First-principles data

Calculations on polar Pca2₁ ZrO₂ with anion-site N at 3.12% and charge-compensating O vacancies at 1.56% of the O sites ((111) film strained 0% biaxially, Zr₃₂O₆₁N₂ model cell, O migrating across the cation planes during uniform switching via Pbcm) with r2SCAN+rVV10 (remark: not checked against measurements) yield a switching barrier E_b of 147.4 meV per formula unit, a ΔE between final and initial polarization states, E_final − E_initial, with dopants kept on their original sites of 18.8 meV per formula unit, a P_s along c (ΔP/2) of 66.5 μC cm⁻² and an out-of-plane component of the spontaneous polarization (P_s) of 38.8 μC cm⁻². Calculations on polar orthorhombic (Pca21) ZrO2 with La on 3.12% of the cation sites and V on 3.12% of the cation sites (stress-free, one quasi-random Zr30LaVO64 cell, uniform polarization reversal with the polar and spacer layers swapping roles) with DFT (LDA) (remark: the same calculation in r2SCAN+rVV10 missed its lab check; real films switch at far lower fields) yield a homogeneous-switching coercive field from the path's steepest slope, forward of 6.6 MV/cm and a homogeneous-switching coercive field from the path's steepest slope, backward of 7.5 MV/cm. With HSE06 ΔSCF on r2SCAN+rVV10 geometries, we obtain for an N atom (in a molecule with no bond to the surface; bonded to 2 C and Si; accepting an H bond from O) of intact adsorbed SiMe3(NEt2) on amorphous Al2O3 with 7.2 OH per nm² (coverage 0.90 per nm²) (remark: its lab check passed, but had no case like this; one small patch, and a learned potential made the glass; the surface is metastable, as it has a lower form) a N 1s BE (vs. E_vac of the adsorbate-free surface, one-point calibration to experiment) of 403.65 eV. With RPBE, we obtain for an ordered substitutional alloy with Ir occupying 1/16 of the Mo sites in Mo (Im3̄m) (Mo₁₅Ir cell in Pm-3m, no net charge) an average lattice parameter a referred to the host unit cell of 3.171 angstrom. With PBE0-D3(BJ)//ωB97X-D3(BJ), we obtain for the gas-phase dissociative ionization e⁻ + Zr(OMe)4(NHMe2) → Zr(OMe)4 + HNMe2⁺ + 2 e⁻ (remark: not checked against measurements) a thermochemical onset at 0 K of 8.69 eV. With HSE06-D3(BJ)//r2SCAN+rVV10 with a ωB97M-V cluster correction, we obtain for the etch step (*O)SiF3 + *Si-F → *O-*Si + SiF4(g), where the two that stay were already bonded before the step (SiF4 leaving, with a neighbour's F; once the site has reacted with 1 HF) on non-crystalline SiO₂ bearing 4.1 fluorine atoms per nm² (reaction site: Si, initial bonds to F: 1.56, 1.57 and 1.57 Å, to O: 1.61 Å, bond broken: 1.61 Å, cell area: 1.45 nm²) (remark: r2SCAN+rVV10 missed its lab check on barriers; one patch of a glass that a learned potential made; one site of one small amorphous model; the products lie above the transition state; the saddle covers only part of the step; the saddle may be that of another motion; the surface is metastable, as it has a lower form) a forward barrier height ΔE‡ of 2.87 eV and a max(E_later − E_earlier) over all pairs of states on the reaction pathway, desorption included of 3.34 eV. Calculations on a Co atom (in C12H9Co2O6; bonded to 5 C, and to 2 Ru of the surface) of reacted dicobalt hexacarbonyl tert-butylacetylene (split into C12H9Co2O6 (on O and Ru) and H (on Ru)) on Ru(0001), with a quarter layer of O in hcp hollows (2×2) (coverage 0.57 per nm²) with RPBE ΔSCF on r2SCAN+rVV10 geometries (remark: not checked against measurements; other products may be lower; less sure for a transition metal in a compound) yield a core-level Co 2p3/2 binding-energy shift (relative to Co bonded to 5 C and Co in gaseous CCTBA, after adding the adsorbate-free surface's work function) of -2.38 eV. Calculations on H_i defect in amorphous In-Sn oxide, cation ratio In:Sn = 9:1 (153-atom supercell, sample 4, E_F at the CBM, referenced to ½H₂) with HSE06 (relaxed in HSE06) (remark: a learned potential made the glass; the activation energy is too high, to judge by measurements on In-Ga-Zn oxides) yield an E_f + E_m (lowest formation energy, long-range migration barrier), q = +1 of -0.23 eV.